Computed values

| Compound | Symmetry | System | Functional | Remark | Surface energy [J/m²] |
|---|---|---|---|---|---|
| WRh2 (001) surface | I4_1/amd, tetragonal | 11.5 Å thick | rev-vdW-DF2 | doubtful: it includes the strain energy of another functional's geometry | 3.51 |
| Y2Hf2Ir3 (10-11) surface | R-3m, rhombohedral | 11.7 Å thick | DFT (PBEsol) | - | 1.97 |
| CdSe (100) surface | Pmmn, orthorhombic | 4.3 Å thick | DFT-LDA | doubtful: it includes the strain energy of another functional's geometry | 0.33 |
| Ti2NbIn (110) surface | P4/mmm, tetragonal | 4.7 Å thick | MACE-MPA-0 (machine-learned potential) | - | 1.51 |
| U2SbN2 (101) surface | I4/mmm, tetragonal | 3.6 Å thick | DFT-LDA | - | 1.55 |
| TiVO4 (010) surface | Imm2, orthorhombic | 5.6 Å thick | PBEsol+SOC | - | 0.65 |
| TiPd4Al3 (11-20) surface | R-3m, rhombohedral | 10.9 Å thick | MACE-MPA-0 (machine-learned potential) | - | 1.21 |
| Ca3Cu4Si2 | C2/m | (010) surface, 8.0 Å film | PET-OMat-S (machine-learned potential) | - | 0.96 |
| Hf2RuRh (110) surface | Fm-3m, cubic | 9.1 Å thick | r2SCAN meta-GGA | - | 1.87 |
| VSn2 (0001) surface | P6_222, hexagonal | 9.7 Å thick | r2SCAN meta-GGA | doubtful | 0.63 |
| Sc3Se (001) surface | Cmcm, orthorhombic | 8.5 Å thick | r2SCAN meta-GGA | - | 1.50 |
| LaAuInGa2 (100) surface | Imm2, orthorhombic | 6.5 Å thick | r2SCAN meta-GGA | - | 0.99 |
| Hf4CN3 (110) surface | P4/mmm, tetragonal | 6.8 Å thick | DFT (PBEsol) | - | 1.72 |
| BaSiF6 (11-20) surface | R-3m, rhombohedral | 3.6 Å thick | DFT (PBEsol) | - | 0.28 |
| Au2Al (010) surface | Cmc2_1, orthorhombic | 8.8 Å thick | GAM | doubtful: it includes the strain energy of another functional's geometry | 1.04 |
| BaSr3Pd (100) surface | I4mm, tetragonal | 12.1 Å thick | PET-OMAD-S (machine-learned potential) | - | 0.31 |
| SnGe4S3Te2 (11-20) surface | R3m, rhombohedral | 6.0 Å thick | r2SCAN meta-GGA | doubtful: it includes the strain energy of another functional's geometry | 0.28 |
| BaIr2 | P4332 | (001) surface, 6.7 Å film | r2SCAN meta-GGA | - | 1.38 |
| YTi2Co2 | I4/mmm | (100) surface, 12.3 Å film | BEEF-vdW | doubtful: it includes the strain energy of another functional's geometry | 1.89 |
| PdZn5 | P-62m | (10-10) surface, 12.2 Å film | PET-OMAD-S (machine-learned potential) | - | 1.19 |
| ScRu4Sn3 (100) surface | I4/mmm, tetragonal | 11.2 Å thick | PET-OMat-S (machine-learned potential) | - | 1.46 |
| Li3UO4 (100) surface | I4/mmm, tetragonal | 8.9 Å thick | HSE06 hybrid DFT | doubtful: it includes the strain energy of another functional's geometry | 0.69 |
| AgBO2 (110) surface | I-42d, tetragonal | 14.8 Å thick | DFT-LDA | doubtful: it includes the strain energy of another functional's geometry | 0.78 |
| TiVAl2 (100) surface | I4/mmm, tetragonal | 9.6 Å thick | HSE06 hybrid DFT | doubtful: it includes the strain energy of another functional's geometry | 1.97 |
| ScNbCo2Sb2 (110) surface | Pmn2_1, orthorhombic | 11.3 Å thick | SOGGA | doubtful: it includes the strain energy of another functional's geometry | 2.26 |
| YSeF | P63/mmc | (10-10) surface, 10.5 Å film | DFT (PBEsol) | - | 0.92 |
| LaTaGe (100) surface | P4/nmm, tetragonal | 8.1 Å thick | optB88-vdW | doubtful: it includes the strain energy of another functional's geometry | 1.62 |
| Ni3AgSn2Bi (010) surface | Cm, monoclinic | 8.3 Å thick | HISS | doubtful: it includes the strain energy of another functional's geometry | 0.97 |
| BeCdSe2 | Pna21 | (100) surface, 16.8 Å film | PET-OMat-S (machine-learned potential) | - | 0.29 |
| TlHfSe2Cl (100) surface | P2_1/m, monoclinic | 8.2 Å thick | N12 | doubtful: it includes the strain energy of another functional's geometry | 0.06 |
| TlSe-type TlS (101) surface | - | 10.2 Å thick | DFT-LDA | doubtful: it includes the strain energy of another functional's geometry | 0.39 |
| CdZnSSe (010) surface | Pm, monoclinic | 10.1 Å thick | r2SCAN meta-GGA | - | 0.35 |